We ran DFT-PBEsol on Nd-doped tetragonal (P42/nmc) ZrO₂ with Nd on 6.25% of cation sites and compensating vacancies on 1.56% of O sites (lattice-matched to the polar phase's (001) plane under 0% biaxial strain, own minimum-energy orientation, cation disorder from a single Zr₃₀Nd₂O₆₃ SQS) (remark: not checked against measurements; 4f levels left out) and found that its computed bandgap (counting any defect levels) is 3.96 eV.
We ran HSE06 on r2SCAN+rVV10 geometries on a SrTiO₃-based perovskite alloy with 1 Na on the Sr sublattice and 1 Nb on the Ti sublattice per 8 formula units (space group Cm, single quasi-random configuration, relaxed stress-free cell) (remark: not checked against measurements) and found that its computed bandgap is 3.42 eV.
We ran DFT (LDA) on antipolar o-Hf₀.₅Zr₀.₅O₂ (Pbca) doped with 6.25 cat.% Sc and with H on 3.12% of the anion sites (0 GPa, Hf₁₅Zr₁₅Sc₂O₆₂H₂ quasirandom supercell, single configuration) (remark: not checked against measurements) and found that its computed bandgap (counting any defect levels) is 3.90 eV.
We ran DFT (LDA) on Hf₀.₅Zr₀.₅O₂ in the antipolar Pbca structure, dual-substituted on the cation sublattice with 3.12% Ca and 6.25% Ta (0 GPa, Zr₁₅Hf₁₄Ta₂CaO₆₄ quasirandom supercell, single configuration) (remark: not checked against measurements) and found that its computed bandgap (counting any defect levels) is 3.67 eV.
We ran DFT (r2SCAN) on a TaOClI monolayer adopting the NbOI₂ structure, bridging Cl and I alternating, metals dimerized across Cl (optimized from a polar starting geometry) (remark: not checked against measurements; it has no polar well) and found that its computed bandgap is 1.12 eV.
When tetragonal (P42/nmc) ZrO2 with Ca on 6.25% of the cation sites and Nb on 12.5% of the cation sites (stress-free, one quasi-random Zr26Nb4Ca2O64 cell) is calculated with HSE06 on r2SCAN+rVV10 geometries (remark: not checked against measurements), the computed bandgap (counting any defect levels) is 4.64 eV.
When layered hexagonal (held flat) AlN with Mg on 25% of the cation sites and Hf on 25% of the cation sites, with the dopants confined to every second basal plane (σ = 0, Al₂₄Mg₁₂Hf₁₂N₄₈ supercell) is calculated with HSE06 on r2SCAN+rVV10 geometries (remark: this method missed its lab check), the computed bandgap (counting any defect levels) is 2.97 eV.
We ran HSE06 on r2SCAN+rVV10 geometries on Mg/Ta co-substituted Pca2₁ HfO₂ (Mg on 6.25% of cation sites, Ta on 12.5% of cation sites) (σ = 0, Hf₂₆Ta₄Mg₂O₆₄ SQS (one configuration), homogeneous P reversal through Pbcm, O anions traversing the metal planes) and found that its computed bandgap (at the transition state) is 4.62 eV.
We ran HSE06 on r2SCAN+rVV10 geometries on La-doped polar orthorhombic HfO₂ (Pca2₁) with La on 12.5% of cation sites, compensating vacancies on 3.12% of O sites, and the dopants filling adjacent cation planes normal to b in turn (lowest unconstrained ferroelectric switching pathway identified for 32 f.u., Hf₂₈La₄O₆₂ supercell, zero external stress) and found that its computed bandgap (at the transition state) is 5.21 eV.
When a bilayer of ZrSSe (Se-Zr-S from the bottom) on ZrSSe (S-Zr-Se from the bottom) in AbC AbC stacking (bottom-up stacking notation, uppercase anions) is calculated with rev-vdW-DF2 with spin-orbit coupling (remark: not checked against measurements), the computed bandgap is 0.47 eV.
When polar orthorhombic (Pca21) Hf0.5Zr0.5O2 with Li on 6.25% of the cation sites and compensating vacancies on 4.69% of the O sites (stress-free, one quasi-random Hf15Zr15Li2O61 cell, uniform polarization reversal with oxygen crossing the cation planes, through Pbcm) is calculated with HSE06 on r2SCAN+rVV10 geometries (remark: the polar phase is strongly distorted), the computed bandgap (at the transition state) is 4.92 eV.
We ran HSE06 on r2SCAN+rVV10 geometries on ML SnS₂ atop polar ML CuBiP₂S₆ (√3×√3/1×1 supercell, twist angle 30°, polar layer strained to match, its polarization pointing away from SnS₂, which is on its Cu-free side) (remark: not checked against measurements) and found that its computed bandgap is 1.90 eV.
When vacancy-compensated, anion-doped Pca2₁ Hf₀.₅Zr₀.₅O₂ with N on 3.12% of anion sites and 1.56% of O sites empty ((111) film, ε_xx = ε_yy = -2%, single SQS cell (Hf₁₆Zr₁₆O₆₁N₂)) is calculated with HSE06 on r2SCAN+rVV10 geometries (remark: not checked against measurements), the computed bandgap (counting any defect levels) is 4.68 eV.
We ran DFT (r2SCAN) on (Zn, Ti) co-doped layered hexagonal AlN with 16.7% Zn and 16.7% Ti on the cation sites, layers held flat (epitaxially strained to the (0001) plane of the wurtzite phase at +1% biaxial strain, single Al₃₂Zn₈Ti₈N₄₈ SQS) (remark: the same calculation in HSE06 missed its lab check) and found that its computed bandgap (counting any defect levels) is 0.48 eV.
We ran DFT-PBEsol on (Mg, Zr) co-doped layered hexagonal AlN with 8.33% Mg and 8.33% Zr on the cation sites, layers held flat (epitaxially strained to the (0001) plane of the wurtzite phase at +3% biaxial strain, single Al₄₀Mg₄Zr₄N₄₈ SQS) (remark: the same calculation in HSE06 missed its lab check) and found that its computed bandgap (counting any defect levels) is 1.69 eV.
When antipolar orthorhombic Pbca HfO₂ with 1.56% uncompensated O vacancies on the O sites (lattice-matched to the (001) plane of the polar phase at 0% biaxial strain, in its own lowest-energy orientation, Hf₃₂O₆₃ supercell) is calculated with HSE06 on r2SCAN+rVV10 geometries (remark: not checked against measurements), the computed bandgap (counting any defect levels) is 2.77 eV.
We ran HSE06 on r2SCAN+rVV10 geometries on layered hexagonal (held flat) GaN with P on 2.08% of the anion sites (stress-free, Ga48PN47 cell) (remark: this method missed its lab check) and found that its computed bandgap (counting any defect levels) is 2.60 eV.
We ran DFT (LDA) on monoclinic (P21/c) HfO2 with Y on 3.12% of the cation sites and V on 3.12% of the cation sites (stress-free, one quasi-random Hf30YVO64 cell) (remark: not checked against measurements) and found that its computed bandgap (counting any defect levels) is 1.55 eV.
When antipolar o-ZrO₂ (Pbca) with Ti substituted at 12.5% of the cation sites (lattice-matched to the polar phase's (111) plane under +2% biaxial strain, own minimum-energy orientation, cation disorder from a single Zr₂₈Ti₄O₆₄ SQS) is calculated with DFT (r2SCAN) (remark: not checked against measurements), the computed bandgap (counting any defect levels) is 3.22 eV.
When NaTaO₃ with the perovskite structure ((110) film at +2% biaxial strain, space group Pna21) is calculated with HSE06 on r2SCAN+rVV10 geometries (remark: not checked against measurements), the computed bandgap is 4.14 eV.
When HfO₂:Al,Mo (12.5 and 6.25 cat%, respectively) in the monoclinic P21/c phase (0 GPa, Hf₂₆Al₄Mo₂O₆₄ quasirandom supercell, single configuration) is calculated with DFT-PBEsol (remark: not checked against measurements), the computed bandgap (counting any defect levels) is 1.84 eV.
We ran HSE06 on r2SCAN+rVV10 geometries on polar orthorhombic (Pca21) HfO₂ with Ca on 6.25% of the cation sites and compensating vacancies on 3.12% of the O sites (lattice-matched to the polar phase's (111) plane under 0% biaxial strain, own minimum-energy orientation, cation disorder from a single Hf₃₀Ca₂O₆₂ SQS) (remark: not checked against measurements) and found that its computed bandgap (counting any defect levels) is 5.16 eV.
When Ga/P co-substituted Pca2₁ Hf₀.₅Zr₀.₅O₂ (Ga on 6.25% of cation sites, P on 6.25% of cation sites) (0 GPa, Hf₁₄Zr₁₄Ga₂P₂O₆₄ quasirandom supercell, single configuration) is calculated with HSE06 on r2SCAN+rVV10 geometries (remark: not checked against measurements), the computed bandgap (counting any defect levels) is 5.45 eV.
We ran r2SCAN+rVV10 on wurtzite-structure ZnS with 41.7% of its cation sites occupied by Cd (0 GPa, Zn₂₈Cd₂₀S₄₈ quasirandom supercell, single configuration) (remark: the same calculation in HSE06 missed its lab check) and found that its computed bandgap (counting any defect levels) is 2.12 eV.